Calculated properties

When Ca2Ta2O7 [Fd-3m] (-1% uniaxial strain along [110]) is calculated with PBEsol, the directionally averaged hole effective mass (harmonic mean) is 1.606 m0, the strain-induced change in total energy is 1.168 meV per atom and the stress along the uniaxial loading direction (positive for tension) is -2.632 GPa.
We ran WC on SnGeSe [P4/nmm, #129] and found that its density of states N(E) averaged over approximately E_F ± 0.2 eV is 0.334 states/eV per atom.
We ran r2SCAN+rVV10 on Bi2AlSe4 [R-3m, #166] (on the lattice of InBi2Se4) and found that its density of states N(E) averaged over approximately E_F ± 0.2 eV is 0.537 states/eV per atom, its arithmetic mean of the Voigt and Reuss shear moduli is 11.62 GPa, its isotropic Young's modulus in the Voigt–Reuss–Hill (VRH) scheme is 29.02 GPa, its elastic tensor component C11 is 44.32 GPa, its elastic tensor component C12 is 17.40 GPa and its elastic tensor component C13 is 10.14 GPa.
We ran r2SCAN on Nb11Ta [Immm, #71] (+0.5% biaxial strain in the (010) plane) and found that its distance from niobium to the furthest atom in its first coordination sphere is 2.885 Å and its strain perpendicular to the (010) plane is -0.763 %.
We ran PBEsol on GaK2H5 [P4/mmm, #123] and found that its calculated minimum direct energy gap is 1.397 eV.
When CaSrSi4O10 [P1, #1] is calculated with MACE-MPA-0 (machine-learned potential) (remark: doubtful), the bulk modulus is 167 GPa.
We ran PBEsol on strontium digallide [P6/mmm, #191] and found that its ΔH_f is -0.52 eV/atom.
We ran HSE06 on SrBi2O6 [P-31m] (+3% uniaxial strain along [11-20]) and found that its calculated minimum direct energy gap is 2.679 eV and its median optical transition energy is 8.506 eV.
We ran r2SCAN on Cs2AuRhF6 [Fm-3m] and found that its photon energy at which the absorption coefficient reaches 10 μm⁻¹ is 1.965 eV, its spectral reflectance at 589 nm is 24.33 %, its real refractive index (589 nm) is 2.608, its extinction coefficient at 589 nm is 0.876, its real refractive index (193 nm) is 1.746 and its extinction coefficient at 193 nm is 0.601.
We ran r2SCAN on potassium niobate [P4mm, #99] (+1.8% shear strain between [110] and [001]) (remark: doubtful) and found that its directionally averaged hole effective mass (harmonic mean) is 1.502 m0.
We ran HSE06 on YbNaCs2I6 [Fm-3m, #225] and found that its crystallographic density D_x is 4.428 g cm⁻³, its average distance from each atom to its closest neighbor is 3.257 Å, its lattice constant a is 12.24 Å and its mean distance d_avg of the 2 nearest atoms from the I site is 3.061 Å.
When Al3InN2P2 [P3m1, #156] is calculated with PET-OMat-S (machine-learned potential), the arithmetic mean of the Voigt and Reuss shear moduli is 45.54 GPa, the isotropic Young's modulus in the Voigt–Reuss–Hill (VRH) scheme is 117.9 GPa, the elastic tensor component C11 is 139.3 GPa, the elastic tensor component C12 is 52.07 GPa, the elastic tensor component C13 is 69.11 GPa and the elastic tensor component C33 is 231.1 GPa.